DFT results

Calculations on an O atom (bonded to 1 In, 2 Ga and 1 Zn; 3.88 Å from the defect) at interstitial H (charge +1; as a hydroxyl; nearest metals Ga at 2.5 Å, In at 2.7 Å, In at 2.8 Å, Ga at 3.1 Å and In at 3.1 Å) in amorphous InGaZnO₄ with LAK on r²SCAN geometries (remark: such values missed their lab check; a learned potential made the glass) yield a quadrupole coupling C_Q of ¹⁷O of 3.70 MHz.